Computed values

## NiMoO4(OH) (P-1, triclinic)
r2SCAN+U results
density: 3.96 g/cm³
energy above competing phases: 133 meV/atom